Simulation summary

At the mTASK level, MgInAlTe4 [I-4] shows an effective mass of electrons of 0.44 m₀.